Simulation summary

O vacancy near the amorphous SiO2/amorphous InGaZnO4 interface (model 2), 1.7 Å deep in a-SiO2, measured from interface 1 by TASK (remark: one site in one model; one charge is only metastable; includes a wider rearrangement of the stack; the same calculation in HSE06 missed its lab check) -> 0/-1 CTL referenced to the VBM of amorphous InGaZnO4 3.51 eV
oxygen-vacancy–nitrogen complex near the interface of an amorphous Al2O3 film on amorphous InGaZnO4, 6.6 Å deep in a-InGaZnO4, measured from interface 2 by DFT (r2SCAN) (remark: one site in one model; a metastable level in HSE06; the glass itself may hold the carrier; the defect moves or rebonds away from this site; includes a wider rearrangement of the stack; an unsure charge correction; its depth differs with its charge; the same calculation in HSE06 missed its lab check) -> +3/+2 CTL referenced to the VBM of amorphous InGaZnO4 1.26 eV